At the r2SCAN+rVV10 level, a free-standing (-101) film of 8 cation layers cut from monoclinic (P21/c) Hf0.5Zr0.5O2 (Hf and Zr in alternate planes, with 3 × (O added as a peroxide) on each face per 35 Å² cell) (remark: not checked against measurements) shows a mean bond length of peroxide O bound to 3 cations (at the surface) of 2.21 Å and a mean Bader charge of peroxide O bound to 3 cations (at the surface) of -0.76 e.